| compound | space group | system | functional | resistivity at 300 K [μΩ cm] |
|---|---|---|---|---|
| MgZr | P-3m1 | - | DFT (r2SCAN) | 48 |
| V3W5 | P4/mmm | at the lattice parameters of Ta3W5 | DFT (r2SCAN) | 10 |
| AgCuAl2 | I-4m2 | at the lattice parameters of AgCuZn2 | DFT-PBEsol | 8 |
| MgZr4Cu | P4/mmm | - | DFT (r2SCAN) | 66 |
| Rh2PdAl | I4/mmm | - | DFT (r2SCAN) | 51 |
| AgCu | R-3m | at the lattice parameters of PtCu | DFT-PBEsol | 2 |
| RuB (ruthenium monoboride) | I41md | - | DFT (r2SCAN) | 29 |
| TaHfWMo | F-43m | at the lattice parameters of TaNbWMo | DFT (r2SCAN) | 11 |
| TaMo5 | P-3m1 | - | DFT-PBEsol | 5 |
| Sr2CuGa3 | P-6m2 | - | DFT (r2SCAN) | 37 |
| Li3Zn | P63/mmc | - | DFT-PBEsol | 17 |
| W5Nb3 | P-4m2 | - | DFT (r2SCAN) | 52 |